Computed values

amorphous Ga-Zn oxide (Ga:Zn = 5:1), O atom (neighbours Ga at 1.82 Å (which has 4 O), Ga at 1.94 Å (4 O), Ga at 1.94 Å (5 O); H at 2.29 Å; 2.29 Å from the defect) at an O vacancy with one H 2.2 Å away (charge -1; as H on metal; the missing O was bonded to 2 Ga and 1 Zn; the metals nearest to the vacant site are Ga at 1.4 Å, Ga at 1.6 Å, Zn at 2.4 Å, Ga at 2.7 Å and Zn at 3.1 Å); DFT (r2SCAN) (remark: such values missed their lab check; a learned potential made the glass; metals trap two of the electrons); quadrupole coupling C_Q of ¹⁷O 5.45 MHz; field-gradient asymmetry η 0.38
non-crystalline In–Ga–Zn oxide with [In]:[Ga]:[Zn] = 1:4:1, O atom (bonded to 1 In and 2 Ga; 3.15 Å from the defect) at an O vacancy holding one H (charge -1; as H on metal; the missing O was bonded to 2 Ga; nearest metals Ga at 1.9 Å, Ga at 2.3 Å, Zn at 2.6 Å, Ga at 2.9 Å and Zn at 3.0 Å); DFT (r2SCAN) (remark: such values missed their lab check; a learned potential made the glass; metals trap two of the electrons, and in HSE06 such forms are almost never as stable as charge +1); quadrupole coupling C_Q of ¹⁷O 5.20 MHz; field-gradient asymmetry η 0.71
In-Ga-O in the amorphous phase (In:Ga at. ratio 3:1), O atom (bonded to 1 In and 2 Ga; 2.63 Å from the defect) at an O vacancy (charge +2; the missing O was bonded to 2 In and 1 Ga; nearest metals Ga at 2.3 Å, In at 2.5 Å, In at 2.5 Å, Ga at 2.6 Å and In at 2.9 Å); DFT (r2SCAN) (remark: such values missed their lab check; a learned potential made the glass); quadrupole coupling C_Q of ¹⁷O 4.34 MHz; field-gradient asymmetry η 0.72
amorphous In-Ga-Zn oxide (In:Ga:Zn = 2:1:2), O atom (bonded to 2 In, 1 Ga and 1 Zn; to 1 In, 1 Ga and 1 Zn without the defect; 2.66 Å from the defect) at an O vacancy holding one H (charge -1; as H on metal; the missing O was bonded to 2 In and 1 Ga; nearest metals Ga at 1.6 Å, In at 1.6 Å, In at 2.8 Å, Ga at 3.2 Å and Zn at 3.5 Å); DFT (r2SCAN) (remark: such values missed their lab check; a learned potential made the glass; it may ionize in a larger cell; metals trap two of the electrons, and in HSE06 such forms are almost never as stable as charge +1); quadrupole coupling C_Q of ¹⁷O 1.14 MHz; field-gradient asymmetry η 0.58